Calculations on trigonal Ir3PtCo2 in P3m1 with PBEsol+DMFT yield a maximum dynamically screened moment of a d shell in the paramagnetic state of 1.176 Bohr magnetons, a largest equal-time local magnetic moment of any d shell of 1.761 Bohr magnetons and a m*/m_band of 2.118.
Calculations on hexagonal ZnCrN2 in P63mc with PBEsol+DMFT yield a maximum dynamically screened moment of a d shell in the paramagnetic state of 0.105 Bohr magnetons and a largest equal-time local magnetic moment of any d shell of 1.836 Bohr magnetons.